Within r2SCAN+rVV10 with HSE06 band edges, a magnesium monovacancy (V_Mg) in Mg2Cd3TeS4 [I-4m2, tetragonal] (under the most favorable growth conditions for the defect) (remark: further charges may be stable) is found to have a formation energy with Fermi level in mid gap of 1.63 eV.
O vacancy in KAgO [I4/mmm] (in the growth that favours it most) was studied in r2SCAN with HSE06 band edges (remark: further charges may be stable), where its formation energy with Fermi level in mid gap equals 1.45 eV.
O on As's site in ZnSnAsP [I212121] (in the growth that favours it most) was studied in r2SCAN with HSE06 band edges, where its formation energy with Fermi level in mid gap equals 1.94 eV.
Within r2SCAN with HSE06 band edges, indium-site vanadium in indium nitride (μ_i fixed by the host's decomposition phases) (remark: further charges may be stable; Its formation energy is below zero at every Fermi level, so either the crystal takes up this defect in bulk, or a competing phase that would limit it isn't listed) is found to have a formation energy with Fermi level in mid gap of -1.29 eV.
Within r2SCAN+rVV10 with HSE06 band edges, selenium-site antimony (Sb_Se) in gallium selenide [C2/m, monoclinic] (4i site at (0.34, 0, 0.32), under the growth conditions most favorable for the defect) (remark: further charges may be stable) is found to have a formation energy with Fermi level in mid gap of 0.61 eV.
Within r2SCAN with HSE06 band edges, interstitial aluminum (Al_i) in Ca3Al2P4 [C2/c, monoclinic] (under the most favorable growth conditions for the defect) is found to have a formation energy with Fermi level in mid gap of 2.25 eV.
Within r2SCAN with HSE06 band edges, W on Ta's site in AgTaS3 [Cmcm] (in the growth that favours it most) is found to have a formation energy with Fermi level in mid gap of 1.40 eV.
Within r2SCAN+rVV10 with HSE06 band edges, gallium-site silicon (Si_Ga) in CuGa3As2Te2 [P-4m2, tetragonal] (Wyckoff position 1d (0, 0, 0.5), growth conditions most favorable for the defect) is found to have a formation energy with Fermi level in mid gap of 0.70 eV.